* HCO adsorbed on CH$_2$CHCHCH$_2$-precovered Mo(110) with 1.8 CH$_2$CHCHCH$_2$ per nm², slab cell with a surface area of 1.12 nm²: RPBE//rev-vdW-DF2 (remark: the same calculation in rev-vdW-DF2 missed its lab check on clean surfaces; the layer has a lower arrangement that the search missed) formation energy relative to CH$_4$(g), H$_2$O(g) and H$_2$(g) 0.97 eV, coverage-induced change in adsorption energy from the clean surface (positive if weaker) 0.01 eV